Crystal  Symmetry  Case  Functional  Remark  Result
3C-SiC  F-43m  Pt on C's site, in the growth that favours it most, with chemical potentials relative to the elements of -0.93 eV for Pt and -0.14 eV for C  r2SCAN with HSE06 band edges  not converged with the cell's size; not checked against measurements  formation energy with Fermi level at valence band top (charge +2) 1.43 eV; formation energy with Fermi level at valence band top (charge +1) 3.33 eV; formation energy with Fermi level at valence band top (charge 0) 5.46 eV; formation energy with Fermi level in mid gap 3.66 eV
zirconia  No. 137  interstitial platinum atom, under the most favourable growth conditions for the dopant, Δμ_Pt = 0 eV relative to the elemental phase  r2SCAN with HSE06 band edges  a lower state may be missing; not checked against measurements  formation energy with Fermi level at valence band top (charge +2) -0.19 eV; formation energy with Fermi level at valence band top (charge +1) 3.60 eV; formation energy with Fermi level at valence band top (charge 0) 6.61 eV; formation energy with Fermi level in mid gap 5.52 eV
zinc-blende ZnS  F-43m  Sb on S's site, in the growth that favours it most, with chemical potentials relative to the elements of -0.15 eV for Sb and -1.97 eV for S  r2SCAN with HSE06 band edges  the defect may not keep this charge in a larger cell; an unsure finite-size correction; not checked against measurements  formation energy with Fermi level at valence band top (charge +3) 0.82 eV
As2Se3  C2/m  W on As's site, on the 4i site with 6 Se neighbours at a mean 2.68 Å, in the growth that favours it most, with chemical potentials relative to the elements of -1.43 eV for W and 0 eV for As  r2SCAN+rVV10 with HSE06 band edges  not checked against measurements  formation energy with Fermi level at valence band top (charge -3) 4.35 eV; formation energy with Fermi level at valence band top (charge -4) 5.34 eV; formation energy with Fermi level in mid gap 1.53 eV
ordered In0.125Al0.875N  No. 8  zirconium substituting for aluminum, ordered alloy, 4b site with 4 N nearest neighbors at an average distance of 1.90 Å, Δμ_Zr = -3.96 eV and Δμ_Al = -3.06 eV relative to the elemental phases  r2SCAN with HSE06 band edges + a polaron self-interaction correction  not checked against measurements  formation energy with Fermi level at valence band top (charge 0) 2.70 eV
yttrium aluminum garnet (YAG)  -  silicon substituting for aluminum, Wyckoff 24d, CN = 4 (O), d_avg = 1.77 Å, optimal growth conditions for incorporation, μ_Si = μ_Si(element) + (0 eV), μ_Al = μ_Al(element) + (-1.36 eV)  r2SCAN with HSE06 band edges  not checked against measurements  formation energy with Fermi level at valence band top (charge +1) -4.53 eV; formation energy with Fermi level in mid gap -1.41 eV
disilicon dinitride oxide  No. 36  nickel substituting for silicon, at the chemical-potential limit giving the lowest formation energy, Δμ(Ni) = -0.02 eV, Δμ(Si) = -1.69 eV (elemental references)  r2SCAN with HSE06 band edges  a lower state may be missing; the defect may not keep this charge in a larger cell; not checked against measurements  formation energy with Fermi level at valence band top (charge +2) 5.38 eV
CuAu-ordered Ga0.5Al0.5As  No. 115  barium substituting for gallium, alloy with ordered site occupancies, growth conditions best suited to forming the defect, μ_Ba − μ_Ba(elemental) = -2.64 eV, μ_Ga − μ_Ga(elemental) = -0.75 eV  r2SCAN with HSE06 band edges  not converged with the cell's size; not checked against measurements  formation energy with Fermi level at valence band top (charge 0) 3.44 eV; formation energy with Fermi level at valence band top (charge -1) 4.16 eV; formation energy with Fermi level in mid gap 3.24 eV
HfZrO4  P-1  Gd on Zr's site, an ordered alloy, in the growth that favours it most, with chemical potentials relative to the elements of -7.92 eV for Gd and -9.04 eV for Zr  r2SCAN with HSE06 band edges + a polaron self-interaction correction  the guest's 4f shell is frozen; not checked against measurements  formation energy with Fermi level at valence band top (charge 0) 2.07 eV
zirconium silicate  No. 141  zinc substituting for zirconium, at the chemical-potential limit giving the lowest formation energy, Δμ(Zn) = -2.3 eV, Δμ(Zr) = -9.29 eV (elemental references)  r2SCAN with HSE06 band edges  not checked against measurements  formation energy with Fermi level at valence band top (charge 0) 5.42 eV; formation energy with Fermi level at valence band top (charge -2) 7.60 eV; formation energy with Fermi level in mid gap 1.15 eV
ZnInGaO4  R3m  B on Ga's site, in the growth that favours it most, with chemical potentials relative to the elements of -2.19 eV for B and -0.8 eV for Ga  r2SCAN with HSE06 band edges + a polaron self-interaction correction  not checked against measurements  formation energy with Fermi level at valence band top (charge +1) 0.94 eV
α-NbO2  I41/a  H on O's site, on the 16f site with 3 Nb neighbours at a mean 2.04 Å, in the growth that favours it most, with chemical potentials relative to the elements of -0.71 eV for H and -3.82 eV for O  r2SCAN with HSE06 band edges  a lower state may be missing; not checked against measurements  formation energy with Fermi level at valence band top (charge +1) 0.56 eV; formation energy with Fermi level in mid gap 1.31 eV